With r²SCAN, we obtain for orthorhombic ordered ZrFeGe₀.₅Si₀.₅ (No. 26) a formation energy of -0.66 eV per atom.